DFT results

We ran SevenNet-l3i5 (machine-learned potential) on Pd3Si4 (space group No. 12) and found that its bulk elastic modulus is 129 GPa.

When Pd3Sb2Sn3 (space group No. 166) is calculated with HSE06, the bulk elastic modulus is 80 GPa.

When 4H-germanium is calculated with Tersoff (force field), the bulk elastic modulus is 76 GPa. As measured, Ge (Fd-3m) has a bulk modulus of 76 GPa (isotropic aggregate from single-crystal elastic data).

We ran PBEsol on Al2GeS (space group No. 122) and found that its bulk elastic modulus is 66 GPa.

When ordered SrCd0.5Zn0.5OSe (space group No. 156) (same cell size and shape as Sr2CdZnO2S2) is calculated with MACE-MPA-0 (machine-learned potential), the bulk elastic modulus is 78 GPa.

When W2Ru5Al (space group No. 38) (same cell size and shape as W2Ru5Co) is calculated with PBEsol, the bulk elastic modulus is 356 GPa.

When TiNbNi2Al4 (space group No. 25) is calculated with PET-OMat-S (machine-learned potential), the bulk elastic modulus is 132 GPa.

We ran HSE06 on Li3BiO4 (space group I-43m) (on the lattice of Li3NbO4) and found that its bulk elastic modulus is 135 GPa.

When Mg2Cd3AuCu2 (space group No. 21) is calculated with SevenNet-l3i5 (machine-learned potential), the bulk elastic modulus is 77 GPa.

When Ba6MgLi (space group I4/mmm) is calculated with PET-OMat-S (machine-learned potential), the bulk elastic modulus is 9 GPa.

We ran PET-OMAD-S (machine-learned potential) on silver aluminium sulfide (space group No. 160) and found that its bulk elastic modulus is 85 GPa.

We ran PBEsol on SrBiFeZrO6 (space group No. 146) (remark: not the ground state) and found that its bulk elastic modulus is 129 GPa.

We ran PET-OMat-S (machine-learned potential) on Ti5WCo4 (space group No. 123) and found that its bulk elastic modulus is 159 GPa.

When CrB3 (space group R-3m) is calculated with PBEsol, the bulk elastic modulus is 266 GPa.

When Pb2MgSi2O7 (space group No. 113) is calculated with r2SCAN, the bulk elastic modulus is 81 GPa.

We ran r2SCAN on IrIn2 (space group No. 225) and found that its bulk elastic modulus is 121 GPa.

When As2S3 (space group P21/m) is calculated with PBEsol, the bulk elastic modulus is 25 GPa. Experimentally, As2S3 (amorphous) has a bulk modulus of 13 GPa.

When Ru3Ge4 (space group No. 12) is calculated with MACE-MPA-0 (machine-learned potential), the bulk elastic modulus is 158 GPa.

We ran PBEsol on Mg4Pd3Zn (space group R-3m) and found that its bulk elastic modulus is 91 GPa.

We ran PBEsol on V4Pt5Pd (space group No. 123) and found that its bulk elastic modulus is 263 GPa.

We ran MACE-MPA-0 (machine-learned potential) on Ti3W5 (space group Im-3m) and found that its bulk elastic modulus is 202 GPa.

When Ti2CrIr2CuGa2 (space group P-4m2) is calculated with SevenNet-l3i5 (machine-learned potential), the bulk elastic modulus is 189 GPa.

When CsLiZnTe2 (space group I-4m2) is calculated with r2SCAN, the bulk elastic modulus is 22 GPa.

When Cu3IrGa8 (space group Pm-3m) is calculated with r2SCAN, the bulk elastic modulus is 103 GPa.

We ran PBEsol on UNi6Ge6 (space group No. 191) and found that its bulk elastic modulus is 162 GPa.

When AuAlO2 (space group Pna21) is calculated with MACE-MPA-0 (machine-learned potential), the bulk elastic modulus is 103 GPa.

When C4Cl3CoO4Ge (space group No. 146) is calculated with HSE06+D3(BJ), the bulk elastic modulus is 8 GPa.

We ran PET-OMat-S (machine-learned potential) on MgY2Ag (space group No. 123) and found that its bulk elastic modulus is 49 GPa.

We ran MACE-MPA-0 (machine-learned potential) on Hf2V3Os (space group No. 166) and found that its bulk elastic modulus is 173 GPa.

When MgCd2F6 (space group No. 162) is calculated with PBEsol, the bulk elastic modulus is 86 GPa.

We ran PBEsol on ScAgZn2 (space group No. 225) and found that its bulk elastic modulus is 99 GPa.

We ran PBEsol on WRu2Zn (space group P4/mmm) and found that its bulk elastic modulus is 256 GPa.